α-cristobalite SiO2(101) surface with 4.9 single silanol groups/nm², reaction O-TiBr3* + H2O → O-TiBr2(OH)* + HBr (co-reactant's ligand exchange; following O-H* + TiBr4 → O-TiBr3* + HBr; the grafted Ti is bonded to one O of the surface), simulation box cross-sectional area: 1.63 nm2 by transition-state theory on rev-vdW-DF2//r2SCAN+rVV10 (remark: r2SCAN+rVV10 missed its lab check on barriers; the products lie above the transition state) -> decadic logarithm of the rate of passage over the barrier (s⁻¹ per empty site) starting from gas at 1 Torr and 100 °C 2.8, decadic logarithm of the rate of passage over the barrier (s⁻¹ per empty site) starting from gas at 1 Torr and 200 °C 2.2, decadic logarithm of the rate of passage over the barrier (s⁻¹ per empty site) starting from gas at 1 Torr and 300 °C 1.9, decadic logarithm of the rate of passage over the barrier (s⁻¹ per empty site) starting from gas at 1 Torr and 400 °C 1.7, base-10 log of the elementary-step rate constant, in s⁻¹, from the adsorbed initial state at 100 °C 3.3, base-10 log of the elementary-step rate constant, in s⁻¹, from the adsorbed initial state at 200 °C 5.1